Calculated properties

r²SCAN+rVV10 run on CoSi2(111) without adsorbates, its outer trilayer consisting of one Co plane between two Si planes, surface Si atom (bonded to 3 Co and 3 Si; level with the surface's top heavy atom; one of 9 alike) finished: shortest Si–Co bond length = 2.26 angstrom, largest bonded Si–Co distance = 2.27 angstrom, minimum Si–Si bond length = 2.60 angstrom, longest Si-Si bond distance = 2.61 angstrom